| crystal | symmetry | system | method | result |
|---|---|---|---|---|
| HfW2TiSi4 | #6 | - | DFT (LDA) | density of states within about 0.2 eV of the Fermi level 0.352 states/eV per atom |
| GaAl3N3P | #8 | +3% biaxial strain in the (010) plane, other dimensions held | DFT-HSE06 | density of states within about 0.2 eV of the Fermi level 0.025 states/eV per atom; energy relative to the unstrained cell 24.59 meV/atom; mean in-plane stress, positive in tension 9.585 GPa |
| TaNbAsP | Pmm2 | -3% biaxial strain in the (001) plane | SCAN | density of states within about 0.2 eV of the Fermi level 0.135 states/eV per atom |
| Hf2CuGa | #225 | - | DFT-HSE06 | density of states within about 0.2 eV of the Fermi level 0.242 states/eV per atom |
| WNbS2Se2 | #187 | on the lattice of WVS2Se2 | HSE06+D3(BJ) | density of states within about 0.2 eV of the Fermi level 0.362 states/eV per atom |
| LaTaNbAu2 | #119 | - | DFT-r2SCAN | density of states within about 0.2 eV of the Fermi level 1.191 states/eV per atom |
| Nb3Se2Te4 | P3m1 | at 1 GPa | BEEF-vdW | density of states within about 0.2 eV of the Fermi level 1.104 states/eV per atom |
| InAgZn | #187 | - | vdW-DF3-opt2 | density of states within about 0.2 eV of the Fermi level 0.293 states/eV per atom; mean Fermi velocity 11.11 10⁵ m/s |
| Cu2MnSnSSe3 | #8 | - | AM05 | density of states within about 0.2 eV of the Fermi level 0.112 states/eV per atom; spin polarisation near the Fermi level 18.11 %; largest spin moment on one atom 4.148 μB |
| MgRh5 | #155 | -2.4% biaxial strain in the (0001) plane | DFT-r2SCAN | density of states within about 0.2 eV of the Fermi level 1.341 states/eV per atom; energy relative to the unstrained cell 21.52 meV/atom; mean in-plane stress, positive in tension -10.95 GPa |
| In4NAs3 | R3m | -0.8% biaxial strain in the (0001) plane | DFT-r2SCAN | density of states within about 0.2 eV of the Fermi level 0.084 states/eV per atom; energy relative to the unstrained cell 1.232 meV/atom; mean in-plane stress, positive in tension -0.994 GPa |
| CaCrMnP2 | #119 | +1.5% biaxial strain in the (100) plane | BLYP | density of states within about 0.2 eV of the Fermi level 0.585 states/eV per atom; spin polarisation near the Fermi level -6.90 %; largest spin moment on one atom 1.663 μB |
| BaRh3B2 | P6/mmm | +1% biaxial strain in the (0001) plane | DFT-PBEsol | density of states within about 0.2 eV of the Fermi level 0.292 states/eV per atom; energy relative to the unstrained cell 3.309 meV/atom; mean in-plane stress, positive in tension 3.861 GPa |
| MgSn | #221 | on the lattice of InSn | DFT-HSE06 | density of states within about 0.2 eV of the Fermi level 0.441 states/eV per atom |
| WReS3Te | #156 | - | HSE06+D3(BJ) | density of states within about 0.2 eV of the Fermi level 0.279 states/eV per atom; shear modulus (Hill average) 52.81 GPa; Young's modulus (Hill average) 129.2 GPa; elastic constant C11 248.5 GPa; elastic constant C12 47.33 GPa; elastic constant C13 25.51 GPa |
| NiAs-type IrSn | - | at 1.5 GPa | DFT-PBEsol | density of states within about 0.2 eV of the Fermi level 0.384 states/eV per atom; mean Fermi velocity 7.918 10⁵ m/s |